Calculated properties

According to PBEsol, MgLaScO4 (magnesium lanthanum scandium oxide) (space group I4mm, tetragonal) (under 4 GPa) has a mean atomic volume of 12 A^3/atom.

According to PBEsol, Ti3PtSi4 (titanium platinum silicide) (space group Pm, monoclinic) has a mean atomic volume of 14 A^3/atom.

According to PBEsol+D3, berndtite (SnS2) (space group P-3m1, trigonal) ([1-100] axis strained uniaxially by +1%) has a mean atomic volume of 22 A^3/atom.

According to PBEsol, CuMnSb (copper manganese antimonide) (space group I-4m2, tetragonal) ([001] axis strained uniaxially by -1%) has a mean atomic volume of 18 A^3/atom.

At the PET-OMat-S (machine-learned potential) level, LiMnAsO4 (space group I-4, tetragonal) ([001] axis strained uniaxially by -1.6%) shows a mean atomic volume of 14 A^3/atom.

According to PBE, BaSr2P2O8 (space group R-3m, rhombohedral) ((0001) biaxial strain, ε = +1.5%) has a mean atomic volume of 14 A^3/atom.

According to PBEsol, Ba2AlNbO6 (barium aluminum niobium oxide) (space group Fm-3m, cubic) has a mean atomic volume of 12 A^3/atom.

At the r2SCAN level, TiMoN (titanium molybdenum nitride) (space group I-4m2, tetragonal) ((001) biaxial strain, ε = -1.6%) shows a mean atomic volume of 12 A^3/atom.

According to PET-MAD-S 1.6+D3(BJ) (machine-learned potential), NaLaZr2O6 (sodium lanthanum zirconium oxide) (space group I-42m, tetragonal) ((001) biaxial strain, ε = +1%) has a mean atomic volume of 14 A^3/atom.

At the rev-vdW-DF2 level, WMoTe4 (space group Cm) (-0.8% uniaxial strain along [010]) shows a mean atomic volume of 25 A^3/atom.

At the EAM (force field) level, intermetallic CoCu3Al3 (space group R3m, rhombohedral) (remark: doubtful: it relaxed to a cell whose proportions differ from the given one's by over 8%) shows a mean atomic volume of 14 A^3/atom.

At the PBEsol level, Pt3NiSi4 (space group R3) shows a mean atomic volume of 14 A^3/atom.